Computed values

At the optB88-vdW level, Al3B5N8 (Imm2) (at 3 GPa) shows a computed bandgap energy of 1.86 eV.
According to PET-OMat-S (machine-learned potential), BiGeInSe₄ (I-4m2, No. 119) has a heat of formation of -0.25 eV per atom.
At the r2SCAN meta-GGA level, a 2D sheet of tantalum diselenide (TaSe₂) shows a density of states within about 0.2 eV of the Fermi energy of 0.592 states/eV per atom.
At the SevenNet-0 (machine-learned potential) level, rock-salt barium telluride shows a C11 of 45.89 GPa, a C12 of 11.27 GPa and a C44 of -0.59 GPa.
According to rev-vdW-DF2, FeMn (Pm-3m) has a magnetic moment of 1.51 Bohr magnetons per atom.
According to GW (G₀W₀@LDA), rock-salt BaS (Fm-3m) has a computed bandgap energy of 3.63 eV. Experimentally, it has a band gap of 3.78 eV.
According to DFT (PBE), AlB2P2Sb (P3m1) has a computed lowest direct band-gap energy E_dir of 0.472 eV.
According to DFT (PBE), FeNiSi₄ (R-3m, No. 166) has a density of states within about 0.2 eV of the Fermi energy of 0.424 states/eV per atom.
At the r2SCAN+D3(BJ) level, Mo₂S₃Te₅W₂ (Pm, No. 6) (+1.5% uniaxial deformation along [100], cell otherwise fixed) shows a computed lowest direct band-gap energy E_dir of 0.849 eV.
According to HSE06@PBE, CsMgBr3 (P63/mmc) has a computed lowest direct band-gap energy E_dir of 5.412 eV.
At the DFT (PBEsol) level, a 2D sheet of AlTe₄V (ε_biax = -1.6% in plane) shows a magnetic moment of 0.17 Bohr magnetons per atom.
At the DFT-LDA level, SSe₃WZr (P3m1, No. 156) shows a computed bandgap energy of 0.00 eV.
At the MACE-MPA-0 (machine-learned potential) level, CGeO₄ (Cc, No. 9) shows a mean atomic volume of 13.1 Å^3/atom.
At the DFT (PBE) level, a 2D sheet of ordered MoSe₁.₇₅S₀.₂₅ (remark: doubtful) shows an E_vac − E_VBM of 5.45 eV.
At the DFT (PBE) level, CsCl-type TiZn (biaxially strained by +1.6% in the (001) plane) shows an energy relative to the unstrained structure of 2.280 meV per atom and a mean in-plane stress σ_∥ (positive = tensile) of 1.626 GPa.
According to DFT (PBEsol), cubic perovskite barium titanate (biaxially strained by -3% in the (001) plane) has an electron band mass of 0.56 mₑ. Experiment gives BaTiO3 (P4mm) an electron mass of 6.5 m_e (n-type).